Computed values

Q: What does r2SCAN give for SrBr2 (Pnma)?
A: The theoretical direct gap E_g^dir is 5.15 eV.

Task: estimate the r2SCAN+rVV10 result for GaNi3P3 (Amm2, #38).
Answer: net magnetic moment μ 0.00 μB per atom

Task: estimate the r2SCAN+U result for Fe4MgO5 (C2221, #20).
Answer: atomic volume 11.7 Å³/atom

Q: What does r2SCAN+U give for Fe2O5SiSr (C2/c, #15)?
A: The mass per unit volume is 3.69 g/cc and the formation energy with respect to competing phases is 106 meV per atom.

Q: What does r2SCAN+rVV10 give for Hf3P4 (P4/nmm)?
A: The mass per unit volume is 8.81 g/cc, the formation energy with respect to competing phases is 66 meV per atom, the atomization energy per atom is 6.11 eV/atom and the DOS(E_F) is 0.30 per eV per atom.

Q: What does r2SCAN give for CoFe2Sb3Ta2V (P3m1, #156)?
A: The formation energy per atom is -0.18 eV/atom.

Q: What does r2SCAN give for As2CuFeLi2 (R3m, #160)?
A: The atomic volume is 16.0 Å³/atom.

Task: estimate the r2SCAN result for Be2CoPt (Fm-3m, #225).
Answer: shear modulus G 118 GPa and Young modulus 293 GPa

Task: estimate the r2SCAN result for Ag3GaI6 (C2, #5).
Answer: shear modulus G 5 GPa and Young modulus 12 GPa

Q: What does r2SCAN give for a (100)-oriented surface of Ir2O6W (Pna21, #33)?
A: The surface formation energy is 1.83 J/m^2.

Task: estimate the r2SCAN result for Mn4ZnGa3 (P4/mmm).
Answer: formation energy per atom -0.20 eV/atom

Task: estimate the r2SCAN+U result for zinc-blende MnO.
Answer: mass per unit volume 4.46 g/cc and formation energy with respect to competing phases -56 meV per atom
Experimentally, MnO (manganosite, Fm-3m) has a density of 5.364 g/cm³ (printed as specific gravity).

Task: estimate the r2SCAN result for Yb3Zn3Bi4 (I-43d).
Answer: net magnetic moment μ 0.00 μB per atom

Q: What does r2SCAN give for Ba2HfOS3 (P4/nmm, #129)?
A: The atomic volume is 25.5 Å³/atom.

Task: estimate the r2SCAN+rVV10 result for O7Zr3 (P-1, #2).
Answer: atomic volume 11.7 Å³/atom

Task: estimate the r2SCAN+rVV10 result for In3S4Sb (P-4m2, #115).
Answer: atomic volume 24.1 Å³/atom